Simulation summary

crystal; symmetry; method; result
MgZnPbSnS4; P2/m; MACE-MPA-0 (machine-learned potential); "VRH shear modulus G 23.37 GPa; polycrystalline Young's modulus (Hill) 62.69 GPa; maximum phonon frequency at Γ (simulation cell) 255.8 1/cm; Poisson's ratio ν_H in the Hill approximation 0.342; longitudinal acoustic velocity (polycrystalline average) 4.296 km/s; transverse sound velocity v_t of the polycrystalline aggregate 2.108 km/s"
Zr3NbCN3; Amm2; PET-MAD-S 1.6 (machine-learned potential); "VRH shear modulus G 142.4 GPa; polycrystalline Young's modulus (Hill) 351.7 GPa; Poisson's ratio ν_H in the Hill approximation 0.234; longitudinal acoustic velocity (polycrystalline average) 7.524 km/s; transverse sound velocity v_t of the polycrystalline aggregate 4.432 km/s; elastic Debye temperature θ_D 638.0 K"
Zn5Se4Te; R3m; Stillinger-Weber (force field); "VRH shear modulus G 31.44 GPa; polycrystalline Young's modulus (Hill) 82.69 GPa; elastic stiffness coefficient c11 137.8 GPa; elastic stiffness coefficient c12 61.83 GPa; elastic stiffness coefficient c13 44.98 GPa; elastic stiffness coefficient c33 102.9 GPa"
NbW3CN3; Pmm2; PET-OMat-S (machine-learned potential); "VRH shear modulus G 201.3 GPa; polycrystalline Young's modulus (Hill) 508.5 GPa; Poisson's ratio ν_H in the Hill approximation 0.263; longitudinal acoustic velocity (polycrystalline average) 6.763 km/s; transverse sound velocity v_t of the polycrystalline aggregate 3.834 km/s; elastic Debye temperature θ_D 578.0 K"
Ti4Pd3PtGe4; P-43m; PET-OMat-S (machine-learned potential); "VRH shear modulus G 55.56 GPa; polycrystalline Young's modulus (Hill) 146.8 GPa; maximum phonon frequency at Γ (simulation cell) 272.9 1/cm; formation energy referenced to the F-43m phases of TiPtGe and TiPdGe 0.929 meV per atom; Poisson's ratio ν_H in the Hill approximation 0.321; longitudinal acoustic velocity (polycrystalline average) 5.206 km/s"
In5P3As2; I-4m2; PET-OMat-S (machine-learned potential); "VRH shear modulus G 28.81 GPa; polycrystalline Young's modulus (Hill) 73.25 GPa; elastic stiffness coefficient c11 98.39 GPa; elastic stiffness coefficient c12 21.42 GPa; elastic stiffness coefficient c13 40.71 GPa; elastic stiffness coefficient c33 78.14 GPa"
Cd2Hg2SeTe3; Pmm2; PBEsol; "VRH shear modulus G 13.82 GPa; polycrystalline Young's modulus (Hill) 37.49 GPa; Poisson's ratio ν_H in the Hill approximation 0.356; longitudinal acoustic velocity (polycrystalline average) 3.001 km/s; transverse sound velocity v_t of the polycrystalline aggregate 1.417 km/s; elastic Debye temperature θ_D 148.3 K"
CuScSe2; P4/mmm; PET-OMat-S (machine-learned potential); "VRH shear modulus G 28.39 GPa; polycrystalline Young's modulus (Hill) 75.85 GPa; elastic stiffness coefficient c11 119.5 GPa; elastic stiffness coefficient c12 55.11 GPa; elastic stiffness coefficient c13 50.59 GPa; elastic stiffness coefficient c33 143.8 GPa"
InGa3Sb4; Cm; PET-OMat-S (machine-learned potential); "VRH shear modulus G 24.10 GPa; polycrystalline Young's modulus (Hill) 60.52 GPa; Poisson's ratio ν_H in the Hill approximation 0.256; H_V (empirical estimate) 3.639 GPa; longitudinal acoustic velocity (polycrystalline average) 3.712 km/s; transverse sound velocity v_t of the polycrystalline aggregate 2.127 km/s"
Ni2AuIn; P4/mmm; PET-OMat-S (machine-learned potential); "VRH shear modulus G 55.30 GPa; polycrystalline Young's modulus (Hill) 146.9 GPa; Poisson's ratio ν_H in the Hill approximation 0.328; longitudinal acoustic velocity (polycrystalline average) 4.237 km/s; transverse sound velocity v_t of the polycrystalline aggregate 2.142 km/s; elastic Debye temperature θ_D 291.3 K"
Zn4S3Te; I-42m; Stillinger-Weber (force field); "VRH shear modulus G 34.66 GPa; polycrystalline Young's modulus (Hill) 91.50 GPa; elastic stiffness coefficient c11 120.3 GPa; elastic stiffness coefficient c12 66.83 GPa; elastic stiffness coefficient c13 67.15 GPa; elastic stiffness coefficient c33 119.2 GPa"
Ag2ZnSiS2Se2; Fmm2; MACE-MPA-0 (machine-learned potential); "VRH shear modulus G 15.96 GPa; polycrystalline Young's modulus (Hill) 43.41 GPa; maximum phonon frequency at Γ (simulation cell) 425.5 1/cm; Poisson's ratio ν_H in the Hill approximation 0.360; longitudinal acoustic velocity (polycrystalline average) 3.924 km/s; transverse sound velocity v_t of the polycrystalline aggregate 1.837 km/s"